Formula, Case, Theory, Remark, Result
"gallium zinc oxide (amorphous, 2 Ga per 1 Zn)", "Ga atom (bonded to 4 O at 1.83 to 1.90 Å), defect-free quenched configuration #3", r2SCAN with semicore states, such values missed their lab check; a learned potential made the glass, quadrupole coupling C_Q of ⁷¹Ga -13.7 MHz
4H-SiC, "complex formed by a fluorine atom occupying a carbon lattice site and a germanium atom occupying a silicon lattice site, 4H polytype, charge +1, on the C site with 4 Si at 1.89 Å and the Si site with 4 C at 1.89 to 1.90 Å, atom: Ge with 3 C at 1.95 to 2.05 Å, part of the defect", r2SCAN ΔSCF, such values missed their lab check, core-level Ge 2p binding-energy shift (relative to Ge on Si's site at charge 0) -0.15 eV; initial-state part of the Ge 2p shift (relative to Ge on Si's site at charge 0) 0.20 eV; final-state (screening) part of the Ge 2p shift (relative to Ge on Si's site at charge 0) -0.35 eV